Calculated properties

Compound; Case; Functional; Remark; Result
a bilayer of α-In2Se3-type Ga2Te3 (fourfold side down) in AbBcA BcCaB stacking; sites lettered from the bottom, anions in capitals; optB86b-vdW; "not checked against measurements; rough, as the gap is nearly or fully closed; a layer's own planes slip at some shifts, so it may keep its form only by symmetry"; "electrostatic potential difference (vacuum above minus vacuum below) -882.7 mV; interlayer C-mode frequency (rigid-layer approximation) 13.8 cm^-1; ω_LBM (rigid layers) 19.6 cm^-1"
Ru(0001), with a quarter layer of O in hcp hollows (2×2); band of the antisymmetric C-H stretch of CH3 bonded to In (4 modes per cell) at the reacting site after the step InMe3 → InMe2* + Me*, 1.0 nm² cell; GGA-PBEsol; "another conformer than in r2SCAN+rVV10; the product may have lower forms"; bond length averaged over the stretching bonds 1.102 Å
sapphire (Al2O3); Cl(O)–Ca(Al), lowest formation energy configuration for each q; HSE; "the supercell may bias an open shell's anisotropy; not checked against measurements"; "dΔE_f/dε for (001) in-plane biaxial strain (positive in tension), q = +1, εF = 0 at the VBM -540 meV/%; strain derivative of the defect formation energy for uniaxial stress along [100] (tensile strain positive), charge state +1, EF at the VBM, minimum over defect orientations -231 meV/%; max ∂E_form/∂ε for [100] uniaxial stress, tension positive, maximum taken over orientations, charge state q = +1, εF = VBM -140 meV/%"
reaction Si2H6* → 2 SiH3* on Si-terminated CoSi2(111) precovered with 0.7 iPr-dad per nm²; 1.49 nm² cell, iPr-dad: 1,4-diisopropyl-1,4-diazabutadiene; rev-vdW-DF2; not checked against measurements; reaction energy with each species adsorbed separately -1.60 eV
gaseous TeF2; name: tellurium difluoride; G0W0@ωB97X-D3(BJ)//ωB97X-D3(BJ); not checked against measurements; electron binding energy of occupied level 8, numbered downward from the highest with degenerate levels taken together 36.6 eV
clean, symmetrically dimerized (2×1) diamond(100) surface; "surface C atom (bonded to 3 C, and to Cl of the adsorbate; 0.1 Å above the adsorbate-free surface's top heavy atom) beside intact adsorbed HfCl4, adsorbed at a surface density of 0.99 × 10¹⁴ per cm²"; HSE06 ΔSCF on r2SCAN+rVV10 geometries; "its lab check passed, but had no case like this; a lower magnetic state wasn't used"; "binding energy Eb of the carbon 1s level with respect to the vacuum level of the surface without adsorbates (calibrated to one measured line) 292.01 eV; ΔEB(C 1s) relative to the substrate line 1.01 eV"
amorphous Ga-Zn oxide (Ga:Zn = 2:1); "Ga atom (bonded to 4 O; 2.43 Å from the defect) at interstitial H (charge +1; as a hydroxyl; nearest metals Ga at 2.4 Å, Zn at 2.5 Å, Zn at 2.6 Å, Ga at 2.8 Å and Ga at 3.1 Å)"; r²SCAN; "such values missed their lab check; a learned potential made the glass"; "⁷¹Ga quadrupole coupling C_Q (eQV_zz/h) -18.4 MHz; η (EFG) 0.46"
AlN (wurtzite), Zn content 16.7% and Si content 16.7% of cation sites; (0001)-oriented film at +3% epitaxial strain, biaxial, one Al32Zn8Si8N48 special quasirandom structure, uniform switching through the hexagonal layered (h-BN-type) phase; GGA-PBEsol; not checked against measurements; "polarization switching barrier 283.6 meV per formula unit; energy of the switched state relative to the initial state, with the dopant sites unchanged -0.2 meV per formula unit; half the switched polarization along c 124.0 μC/cm2"
a shorted capacitor of tetragonal (P42/nmc) ZrO2 (100) between Rh(110) electrodes; 8 cation planes thick, clamped to the polar phase's lattice, pseudocubic indices, fourfold axis in the plane along the polar phase's long axis, fcc Rh strained to fit the film, abrupt single-domain model; PBEsol on r2SCAN+rVV10 geometries; not checked against measurements; strength of the electric field in the film perpendicular to its plane 0.0 MV/cm
amorphous In-Ga mixed oxide with a molar In-to-Ga ratio of 2:1; "In atom (with a share of the trapped electrons; neighbours O at 2.13, 2.19, 2.21 and 2.39 Å; nearest metal Ga at 2.86 Å; 1.9 Å from the defect) at an O vacancy (charge 0; the missing O was bonded to 2 In and 1 Ga; nearest metals Ga at 1.6 Å, In at 1.9 Å, In at 2.6 Å, Ga at 3.1 Å and In at 3.6 Å)"; HSE06 ΔSCF on r2SCAN geometries; "not checked against measurements; a learned potential made the glass"; ΔBE(In 3d) relative to the In mean in the defect-free film -0.19 eV
a shorted capacitor of wurtzite Al0.67Sc0.33N (0001) between Mo(110) electrodes; 8 cation planes thick, ordered alloy with zigzag chains of the rarer cation, bcc Mo strained to fit the film, abrupt single-domain model, with Hf in place of all the outermost cations at its top interface, polarized away from the top interface, planes counted from the interface that the polarization points away from; r2SCAN+rVV10; not checked against measurements; "out-of-plane polar offset Δz(cation–anion) at cation plane 1 0.54 Å; out-of-plane polar offset Δz(cation–anion) at cation plane 2 0.52 Å; out-of-plane polar offset Δz(cation–anion) at cation plane 3 0.51 Å; out-of-plane polar offset Δz(cation–anion) at cation plane 4 0.52 Å; out-of-plane polar offset Δz(cation–anion) at cation plane 5 0.52 Å; out-of-plane polar offset Δz(cation–anion) at cation plane 6 0.52 Å"
2H-AlN; Ca(Al)–Be(Al), charge -1, spin 1/2, about C1 symmetry, nucleus: Al with 4 N at 1.88 to 1.90 Å, 4.35 Å from the atom with the most spin; HSE; the isotropic part lacks core polarization; "isotropic hyperfine parameter a for ²⁷Al 10.4 MHz; ²⁷Al dipolar hyperfine coupling b (A∥ = a_iso + 2b) 2.91 MHz"